Computed values

Q: What does HISS give for a near-interface Ga dangling bond with three N back-bonds at Si3N4 on both polar faces of Al0.25Ga0.75N (0.6 Å into the Al0.25Ga0.75N from interface 1, the metal face, (0001), of Al0.25Ga0.75N against Si3N4, total charge 0, reaction: Ga-H + HF → Ga-F + H2) (remark: one path at one site in one model; the bonds that change differ from those named; not checked against measurements)?
A: The energy of the final state relative to the neutral passivated site alone and HF in the gas is -0.48 eV and the reaction energy from separated reactants to separated products is -1.32 eV.

Q: What does LAK on r2SCAN geometries give for an O atom (bonded to 2 Ga and 1 Zn; 3.64 Å from the defect) at interstitial H (charge -1; as H on metal; nearest metals Zn at 1.5 Å, Ga at 2.1 Å, In at 3.3 Å, Zn at 3.4 Å and Ga at 3.5 Å) in a-In–Ga–Zn–O with cation ratio In:Ga:Zn = 1:2:1 (remark: such values missed their lab check; a learned potential made the glass; usually not the lowest form at this charge; includes a lasting rearrangement of the glass)?
A: The quadrupole coupling C_Q of ¹⁷O is 5.41 MHz.

Task: estimate the DFT-HSE06 result for freestanding monolayer 2H-MoTe2 with SH at the Te site (remark: such sites, shapes and spins missed their lab check).
Answer: net spin moment (charge +1) 0.0 μB and net spin moment (charge 0) 1 μB

Task: estimate the LAK ΔSCF on r2SCAN geometries result for an O atom (neighbours Zn at 1.89 Å (which has 4 O), Zn at 2.03 Å (4 O), Zn at 2.04 Å (3 O), In at 2.45 Å (6 O); 2.59 Å from the defect) at an O vacancy (charge 0; the missing O was bonded to 1 In and 3 Zn; nearest metals Zn at 1.6 Å, Zn at 1.8 Å, In at 1.9 Å, Zn at 2.5 Å and Ga at 3.3 Å) in amorphous InGaZnO4 (remark: not checked against measurements; a learned potential made the glass).
Answer: core-level O 1s binding-energy shift (relative to its element's mean in the defect-free film) -0.52 eV